Calculated properties

Formula & Space group & System & Theory & Result \\
\hline
Ca$_2$MgFe(CO$_3$)$_4$ & No. 2 & - & r2SCAN+U and HSE06 & electronic contribution to the dielectric constant 2.71; ε$_{ion}$ 5.08; refraction index 1.65; birefringence Δn 0.184; sub-gap reflectivity R 0.060; electronic polarisability 18.8 Å³ per formula unit \\
CuBe$_2$GaTe$_4$ & No. 121 & mobile holes (h⁺) & HSE06 with spin–orbit coupling & peak thermoelectric power factor per relaxation time at 300 K for a thermopower magnitude of 100 μV/K or more 5.1 ×10¹⁰ W/(m K² s); peak thermoelectric power factor per relaxation time at 900 K for a thermopower magnitude of 100 μV/K or more 35 ×10¹⁰ W/(m K² s) \\